According to r2SCAN on r2SCAN+rVV10 geometries, a 180° ferroelectric domain wall lying in the (101̄0) plane of wurtzite Al₀.₉₂₆Mg₀.₀₃₇Zr₀.₀₃₇N (the zigzag inversion boundary IDB*, one random arrangement of 216 sites) (remark: not checked against measurements) has a DW energy of 218 mJ/m² and a mean barrier for uniform one-step translation of the domain wall without kinks or nuclei of 478 mJ/m².
At the r2SCAN+rVV10 level, a 180° ferroelectric domain wall lying in the (101̄0) plane of wurtzite ZnO (the zigzag inversion boundary IDB*, at -4% biaxial strain across the polar axis) (remark: not checked against measurements) shows a DW energy of 238 mJ/m², a domain-wall migration barrier per unit area of 410.4 mJ/m², a depinning field for rigid motion of the whole domain wall at 0 K of 27 MV/cm and a polarization change from one side of the DW to the other of 207.7 μC/cm².
At the LDA on r2SCAN+rVV10 geometries level, the 180-degree domain wall lying in (100) in ferroelectric Pca21 Hf₀.₅Zr₀.₅O₂ (with the tetragonal pattern reversed and the polar layers shifted by half a cell, cations ordered in planes that alternate along c) (remark: not checked against measurements; the cell's two walls differ) shows a DW energy of 759.8 mJ/m² and an E_b for whole-wall migration by one step, oxygen staying within its cation tetrahedron of 228.7 mJ/m².
According to GGA-PBEsol, the 180-degree domain wall lying in (110) in ferroelectric Pca21 Hf₀.₇₅Zr₀.₂₅O₂ (a twin that exchanges a and b, by the operation (b,a,-c), cations ordered with one Zr in each 12-atom cell) (remark: not checked against measurements) has a DW energy of 505.7 mJ/m², an E_b for whole-wall migration by one step, oxygen staying within its cation tetrahedron of 85.0 mJ/m² and a polarisation jump ΔP across the wall, oxygen not leaving its cation tetrahedron of 108.8 μC/cm².
According to PBEsol on r2SCAN+rVV10 geometries, a 180° ferroelectric domain wall lying in the (112̄0) plane of wurtzite Al₀.₉₁₇Sc₀.₀₄₂Y₀.₀₄₂N (the armchair inversion boundary, one random arrangement of 240 sites) (remark: not checked against measurements) has a DW energy of 246 mJ/m² and a mean barrier for uniform one-step translation of the domain wall without kinks or nuclei of 254 mJ/m².
According to HSE06 on r2SCAN+rVV10 geometries, a 180° ferroelectric domain wall lying in the (101̄0) plane of wurtzite Ga₀.₈₃₃Y₀.₁₆₇N (the zigzag inversion boundary IDB*, one random arrangement of 216 sites) (remark: not checked against measurements) has a DW energy of 218 mJ/m² and a mean barrier for uniform one-step translation of the domain wall without kinks or nuclei of 464 mJ/m².
According to r2SCAN+rVV10, the 180-degree domain wall lying in (010) in ferroelectric Pca21 HfO₂ (with the tetragonal pattern kept and the polar layers in register, at +2% biaxial strain across the polar axis) (remark: not checked against measurements) has a DW energy of 275.4 mJ/m², an E_b for whole-wall migration by one step, oxygen staying within its cation tetrahedron of 145.4 mJ/m², a critical field for rigid domain-wall motion at 0 K with oxygen remaining in its cation tetrahedron of 9.8 MV/cm, a polarisation jump ΔP across the wall, oxygen not leaving its cation tetrahedron of 93.4 μC/cm² and an expansion across the domain wall of 16 pm.
According to r2SCAN+rVV10, R3c-LiTaO₃, 180° wall on (101̄0) (the X wall, at +1% biaxial strain across the polar axis) (remark: not checked against measurements; the cell's two walls differ) has a DW energy of 86.4 mJ/m², a domain-wall migration barrier per unit area of 11.5 mJ/m² and a depinning field for rigid motion of the whole domain wall at 0 K of 2.0 MV/cm.